DFT results

We ran r2SCAN+rVV10 on one Ar atom in porous carbon-doped oxide (SiCOH) with a methyl-to-silicon ratio of 2:3 (Si27C18O45H54 supercell) (at the migration bottleneck of one glass model, centred 3.16 Å from the nearest atom before gas insertion, tightest contact 3.19 Å from guest Ar to host H) (remark: not checked against measurements; the glass is a bond-switching model; the top is approximate, as no saddle converged) and found that its permeation barrier (highest point on the lowest-barrier path through the glass, relative to the free gas) is -0.10 eV, its energy barrier for diffusion along the easiest path through the glass (highest point minus lowest-energy site) is 0.08 eV and its zero-point energy (ZPE) correction to the energy barrier for permeation is 0.00 eV.
When Ru(10-11) with adsorbed H2 is calculated with rev-vdW-DF2 (remark: some starts fell apart, so it may be short-lived), the change in zero-point vibrational energy (ZPVE) upon adsorption is 0.08 eV, the net QTAIM charge on the adsorbate is -0.05 e, the work-function difference between the surface with and without the adsorbate, one adsorbate per 0.93 nm² is -0.18 eV and the largest harmonic frequency of the adsorbed species is 2456 1/cm.
We ran ωB97M-V//ωB97X-D3(BJ) on Mo(CO)5 + H2O → MoH(OH)(CO)5 (gas phase, oxidative addition) (remark: this method missed its lab check on activation energies) and found that its ΔH‡(298 K) relative to separated reactants on the singlet surface is 101.7 kJ/mol.
We ran r2SCAN-D4//ωB97X-D3(BJ) on the gas-phase dissociative electron attachment e⁻ + AlH(NH2) → Al(NH2) + H⁻ (remark: not checked against measurements) and found that its 0 K thermochemical limit for the reaction is 1.31 eV.
When an isolated Na⁰–Sc⁰ atom pair (lowest-lying state found, measured from the free-atom dissociation limit) is calculated with scalar-relativistic CCSD(T) (remark: not checked against measurements), the potential energy of interaction with the atoms 0.9 Å apart is 87.16 eV, the potential energy of interaction with the atoms 1 Å apart is 60.94 eV, the potential energy of interaction with the atoms 1.1 Å apart is 42.06 eV, the potential energy of interaction with the atoms 1.2 Å apart is 28.85 eV, the potential energy of interaction with the atoms 1.3 Å apart is 19.95 eV and the potential energy of interaction with the atoms 1.4 Å apart is 13.73 eV.
We ran ωB97M-V/SMD//B3LYP-D4 on the second transition state in the aqueous oxidation of the Si-H bond of Si(SiH3)3-H (a cluster model of silicon) by HO2⁻ (3 further explicit waters, etchant at 1 mol/L, multistep oxidation; at this point: H-O forms, Si-H breaks, O-O breaks and H transfer) (remark: probably too high, as this functional overestimates saddles with a long O-O bond) and found that its Si-H Wiberg bond order (bond to the leaving group) is 0.53, its IAO charge on the central Si atom is 0.38 e and its IAO charge on the leaving H is -0.13 e.
When an O atom (bonded to 2 In and 2 Zn; 2.81 Å from the defect) at an O vacancy (charge 0; the missing O was bonded to 1 In and 3 Zn; nearest metals In at 1.7 Å, Zn at 1.7 Å, Zn at 1.7 Å, Zn at 2.6 Å and Zn at 3.3 Å) in amorphous In-Zn oxide (In:Zn = 1:1) is calculated with r2SCAN (remark: not checked against measurements; a learned potential made the glass; with the core hole its sign may differ), the initial-state O 1s core-level binding energy shift relative to the O average in the defect-free film is 0.37 eV and the initial-state oxygen 1s core-electron binding energy minus that of the same atom without the defect is 0.14 eV.
We ran rev-vdW-DF2 on HI adsorbed on Al/Ni-terminated NiAl(110) (remark: some starts fell apart, so it may be short-lived) and found that its nearest surface Ni distance from adsorbate H is 1.78 Å and its adsorbate I–H bond length is 1.77 Å.
We ran HSE06 on r2SCAN geometries on a Ga atom (bonded to 5 O and 1 H; to 6 O without the defect; 1.98 Å from the defect) at an O vacancy holding one H (charge -1; as H on metal; the missing O was bonded to 3 Ga; nearest metals Ga at 1.9 Å, Ga at 2.0 Å, Ga at 2.6 Å, Ga at 3.2 Å and Ga at 3.4 Å) in indium gallium oxide (amorphous, 1 In per 5 Ga) (remark: such values missed their lab check; a learned potential made the glass; metals trap two of the electrons, and in HSE06 such forms are almost never as stable as charge +1) and found that its gallium-71 quadrupolar coupling C_Q is 27.6 MHz.
When wurtzite GaN with Zn on 4.17% of the cation sites and Nb on 2.08% of the cation sites (stress-free, one quasi-random Ga45Zn2NbN48 cell, single domain) is calculated with r2SCAN+rVV10 (remark: not checked against measurements), the e33 is 0.82 C/m2, the e31 is -0.43 C/m2, the e15 is -0.30 C/m2 and the e31,f is -0.65 C/m2.
When an isolated Cd⁰–Hg⁰ atom pair (lowest-lying state found, measured from the free-atom dissociation limit) is calculated with scalar-relativistic r2SCAN (remark: not checked against measurements), the potential energy of interaction with the atoms 0.9 Å apart is 503.9 eV, the potential energy of interaction with the atoms 1 Å apart is 323.2 eV, the potential energy of interaction with the atoms 1.1 Å apart is 210.2 eV, the potential energy of interaction with the atoms 1.2 Å apart is 138.9 eV, the potential energy of interaction with the atoms 1.3 Å apart is 92.67 eV and the potential energy of interaction with the atoms 1.4 Å apart is 61.59 eV.
When the etch step (*Si)SiCl3 + Cl(g) → *Si• + SiCl4(g) (Cl• breaking the last Si-Si back bond; once the site has reacted with 2 HCl) on Si(100)-(2×1), with one H on each dimer atom (1.18 nm² cell) is calculated with r2SCAN+rVV10 (remark: its electronic state is in doubt; the saddle covers only a later part of the step; without the halogen atom's spin-orbit coupling), the ZPE correction to ETS (referenced to separated reactants) is 0.00 eV.